| formula | symmetry | case | functional | remark | result |
|---|---|---|---|---|---|
| Cu (copper) | Fm-3m, No. 225 | exchange of a solute In atom with a neighboring Cu vacancy, d = 2.53 Å, Δ(x, y, z) = (0, 0.5, 0.5) in fractional coordinates | RPBE + a wind-force scattering model | the same calculation in r2SCAN missed its lab check | electron-wind coefficient K, the wind's effective charge times the resistivity (negative if pushed along the electron flow) (current along the jump) -113 μΩ cm |
| solid Cu2(C10H17N2)2 (C10H17N2 has SMILES CC1(C)CC2CC(C)(C)[N-]C2=N1) | - | Pbca molecular crystal, 4 f.u. per primitive cell | r2SCAN-D4//rev-vdW-DF2 | the same calculation in rev-vdW-DF2 missed its lab check on differences between like compounds; melting and decomposition are ignored; this method overstates metal-organics' vapor pressures, on average over tenfold | log10 of the vapor pressure in Pa (25 °C) -7.6; log10 of the vapor pressure in Pa (200 °C) 1.5; log10 of the vapor pressure in Pa (250 °C) 2.9; log10 of the vapor pressure in Pa (300 °C) 4.1; sublimation temperature at a vapor pressure of 1 Torr 494 K |
| oxygen vacancy in an O-excess (6.2 nm⁻²) stack of amorphous HfO2 between W(110) electrodes | - | in a-HfO2, 5.7 Å from the outermost atomic plane of the electrode at interface 1, coordinated by 4 Hf, 8.8×10¹³ cm⁻² | LAK | one site in one model; includes another atom's leaving its site | number of Bader electrons that the electrode gains from the defect 0.84 |
| metal-insulator-metal stack (amorphous HfO2, TiN(001) electrodes) | - | N atom (bonded to 6 Ti at 2.09 to 2.15 Å; 3.0 Å from the defect's centre; 2.1 Å into the electrode from the electrode's outer plane) at an N vacancy (4.2 Å into the electrode from the electrode's outer plane) in a stack | r2SCAN ΔSCF | atoms' shifts narrowly missed their lab check; one small model of the interface; the stack has a lower, rebuilt form | core-level N 1s binding-energy shift (relative to the same atom without the defect) 0.06 eV |
| CdTe (cadmium(II) telluride) | F-43m, No. 216 | cleavage fracture on (110) planes | r2SCAN meta-GGA | this method missed its lab check; leaves out plastic flow and lattice trapping | Griffith mode-I fracture toughness (lowest over the crack front's directions) 0.147 MPa m^0.5; Griffith mode-I fracture toughness (highest over the crack front's directions) 0.161 MPa m^0.5 |
| wurtzite aluminium nitride | P6_3mc, No. 186 | point defect Cl_{N}, charge +1, spin 1/2, about Cs symmetry, nucleus: Al with 3 N at 1.85 to 1.87 Å, 1 Cl at 2.46 Å and 2 Al at 2.59 to 2.60 Å, with the most spin | r2SCAN on HSE06 geometries | the isotropic part lacks core polarization | isotropic ²⁷Al hyperfine coupling a 285 MHz; axial ²⁷Al hyperfine coupling b (A∥ = a + 2b) 34.1 MHz |
| previously adsorbate-free (110) face of InP loaded with 4.1 HF per square nanometer | - | 1.47 nm² supercell | r2SCAN+rVV10 | a rebuilt layer, which a real surface needn't reach | number of broken back bonds in the cell 2 |
| a-Al2O3 (7.2 OH/nm²) | - | bis(cyclopentadienyl)ruthenium adsorbed, surface cell area 1.11 nm² | rev-vdW-DF2//r2SCAN+rVV10 | not checked against measurements; one patch of a glass that a learned potential made; the slab has a lower form | molecular adsorption energy (negative if bound) -0.78 eV |
| an isolated pair of neutral Al and Tl atoms | - | lowest electronic state found, spin-unrestricted | scalar-relativistic r2SCAN | - | net number of unpaired spins (0.25 Å apart) 0.00; net number of unpaired spins (0.3 Å apart) 0.00; net number of unpaired spins (0.35 Å apart) 0.00; net number of unpaired spins (0.4 Å apart) 0.00; net number of unpaired spins (0.45 Å apart) 0.00; net number of unpaired spins (0.5 Å apart) 0.00 |
| clean Rh(111) | - | reaction N2H4 → NH2* + NH2* (dissociative adsorption), 0.99 nm² supercell | transition-state theory on RPBE//r2SCAN+rVV10 | r2SCAN+rVV10 missed its lab check on barriers; its electronic state is in doubt; r2SCAN+rVV10's magnetism here may be an artefact | log10 of the rate constant of crossing the barrier in s⁻¹ (from the adsorbed state, 100 °C) 9.7; log10 of the rate constant of crossing the barrier in s⁻¹ (from the adsorbed state, 200 °C) 10.4; log10 of the rate constant of crossing the barrier in s⁻¹ (from the adsorbed state, 300 °C) 10.8; log10 of the rate constant of crossing the barrier in s⁻¹ (from the adsorbed state, 400 °C) 11.2 |
| a-SiO2 (4.1 OH/nm²) | - | reaction O-H* + MoCl5 → O-MoCl4* + HCl at a full inhibitor layer of dichlorodimethylsilane (bound by SiMe2Cl2 + H* → SiC2H6Cl* + HCl; 2.8 per nm²), 1.45 nm² surface unit cell, gas-phase pressure of 10 Pa | transition-state theory on optB88-vdW//r2SCAN+rVV10 | not checked against measurements; one patch of a glass that a learned potential made; the slab has a lower form; with estimated vibrations | log10 of the net rate per site in s⁻¹, ignoring competing reactions (250 °C) -7.9; log10 of the net rate per site in s⁻¹, ignoring competing reactions (400 °C) -6.6; log10 of the net rate per site in s⁻¹, ignoring competing reactions (550 °C) -5.7 |
| clean Mo(110) | - | reaction Hf(NMe2)4 → C8H23HfN4* + H* (by C-H scission; Hf(NMe2)4 = tetrakis(dimethylamido)hafnium) at a full inhibitor layer of (dimethylamino)trimethylsilane (bound by SiMe3(NMe2) → SiC5H14N* + ½ H2; 2.0 per nm²), 1.54 nm² surface unit cell, gas-phase pressure of 10 Pa | transition-state theory on optB88-vdW//r2SCAN+rVV10 | not checked against measurements; an unconfirmed saddle; the inhibitors move aside, over an unknown barrier; with estimated vibrations | Arrhenius activation energy of the reaction from the adsorbed state (250 °C) 0.93 eV; log10 of the rate constant of the reaction from the adsorbed state in s⁻¹ (250 °C) 0.2; log10 of the reverse rate constant in s⁻¹ (250 °C) 10.4; log10 of the reaction probability per collision (250 °C) -12.5 |
| W on Se's site beside a vacancy of Se across the layer in free-standing monolayer 2H-WSe2 | - | - | rev-vdW-DF2 | such values missed their lab check | transition level above valence band (+2/+1) -0.61 eV; transition level below conduction band (+2/+1) 2.21 eV; transition level relative to the vacuum level (+2/+1) -5.92 eV; transition level above valence band (+1/0) 0.15 eV; transition level below conduction band (+1/0) 1.45 eV; transition level relative to the vacuum level (+1/0) -5.16 eV |
| monoclinic ZrO2(-111), hydroxylated (4.5 bridging OH per nm²) | - | reaction MoCl5 → MoCl4* + Cl* at a full inhibitor layer of acetic acid (bound by AcOH + OH* → C2H3O2* + H2O; 4.5 per nm²), less one molecule per cell,, surface cell area 1.33 nm² | HSE06-D3(BJ)//r2SCAN+rVV10 | not checked against measurements; a higher saddle may lie on the way; an unconfirmed saddle | transition-state energy (relative to the separated reactants) -0.51 eV; activation barrier (from the adsorbed state) 0.69 eV; shift of the transition-state energy by the inhibitor (inhibited less uninhibited surface, each at its best site) 2.91 eV |
| Si3N4 on the polar faces of GaN | - | N atom (bonded to 2 Si at 1.77 to 1.80 Å and 1 Ga at 1.99 Å; 2.7 Å from the defect's centre; 1.3 Å into the amorphous Si3N4 from the interface at the Ga face (0001) of GaN) at an N vacancy (charge +1; 1.5 Å into the amorphous Si3N4 from the interface at the Ga face (0001) of GaN) in a stack | PBEsol ΔSCF on HSE06 geometries | atoms' shifts narrowly missed their lab check; one small model of the interface; a bond of the stack has broken | core-level N 1s binding-energy shift (relative to the same atom without the defect) -1.24 eV; initial-state part of the N 1s shift (relative to the same atom without the defect) -0.79 eV; final-state (screening) part of the N 1s shift (relative to the same atom without the defect) -0.45 eV |
| the gas-phase ion-pair formation e⁻ + [InF3]2 → InF3⁺ + InF3⁻ + e⁻ | - | - | r2SCAN-D4//ωB97X-D3(BJ) | not checked against measurements | thermochemical threshold energy at 0 K 12.12 eV |
| coincidence interface of Mo(110) with TiN(001) | - | coincidence-site match of 12:10 surface cells, θ = 26.2°, TiN strain -1.9%, -4.1% | r2SCAN meta-GGA | this method missed its lab check; an idealized interface; the partner is strained, as a thick film wouldn't be | work of adhesion 2.20 J/m²; work of separation (each face keeping its interfacial atoms) 2.97 J/m² |
| a single Pd adatom on bare θ-TaN(0001), ending in Ta | - | - | RPBE | the same calculation in r2SCAN+rVV10 missed its lab check on metal adatoms | adsorption energy from the free atom (negative if bound) -4.337 eV |
| SiO2 on Si0.5Ge0.5(001) biaxially strained to the Si lattice constant | - | mean line of the regular Si atoms inside the amorphous SiO2 in a stack | PBEsol ΔSCF on HSE06 geometries | one small model of the interface; the alloy is an ordered stand-in; includes this model's interface dipole | core-level Si 2p binding energy (from the valence band maximum of Si0.5Ge0.5, calibrated to one measured line) 103.98 eV |
| D022 Al3Ti(112) with a flat, clean surface | - | in-plane cell area 110 Å² | r2SCAN meta-GGA | - | relaxation of the top interlayer spacing (negative if it contracts) -0.1 % |
| TiAl3-type TaPd3 | - | after r2SCAN structural relaxation | PBEsol + Boltzmann transport with a constant mean free path | the same calculation in r2SCAN missed its lab check | ordinary weak-field Hall coefficient at 295 K (negative if electron-like) (field along a) 2.00 ×10⁻¹⁰ m³/C; ordinary weak-field Hall coefficient at 295 K (negative if electron-like) (field along c) 1.65 ×10⁻¹⁰ m³/C; ordinary weak-field Hall coefficient at 295 K (negative if electron-like) (averaged over directions) 1.88 ×10⁻¹⁰ m³/C |
| InGaZnO4 (indium gallium zinc oxide) | P2/m, No. 10 | Ga_{Zn}–N_{O} center, Ga and Zn ordered in rows, charge 0, on the O site with 2 Ga at 1.89 to 1.90 Å and 2 Zn at 1.99 to 2.34 Å, atom: Ga with 4 O at 1.90 to 2.00 Å and 1 N at 2.00 Å, part of the defect | HSE06 ΔSCF on r2SCAN geometries | such values missed their lab check, which had only other elements | core-level Ga 2p binding-energy shift (relative to the perfect crystal) -0.30 eV |
| gas-phase reaction BH3(OMe2) → BH3 + Me2O | - | - | ωB97M(2)//PBE0-D3(BJ) | this method missed its lab check | bond dissociation enthalpy at 298 K 83.2 kJ/mol |
| freestanding (100)-oriented rutile TiO2 (P42/mnm) film 6 cation layers thick | - | 2×2 slab model with a 54 Å² cross section, 5 H2O added to each of its two faces | r2SCAN+rVV10 | not checked against measurements | mean bond length of O bound to 2 cations (at the surface) 1.88 Å; mean Bader charge of O bound to 2 cations (at the surface) -1.14 e; mean bond length of O bound to 3 cations (at the surface) 1.97 Å; mean Bader charge of O bound to 3 cations (at the surface) -1.20 e; mean Bader charge of H2O bound to no cations (at the surface) 0.02 e; mean bond length of H2O bound to 1 cation (at the surface) 2.21 Å |